| Formula | System | Functional | Remark | Ratio of its resistance to that of a Cu line with a 1 nm liner (10 nm wide trench) | Ratio of its resistance to that of a Cu line with a 1 nm liner (20 nm wide trench) | Ratio of its resistance to that of a Cu line with a 1 nm liner (50 nm wide trench) |
|---|---|---|---|---|---|---|
| polycrystalline hcp Ru interconnect line with no liner | aspect ratio 2, 295 K, diffuse walls, grain length = line width | r2SCAN + a Boltzmann-Landauer line model | not checked against measurements; some of the line model's inputs missed their lab checks; the comparison may favor copper; the functionals differ widely on the bulk resistivity; the grain boundaries' resistance may not be converged | 1.37 | 1.97 | 2.72 |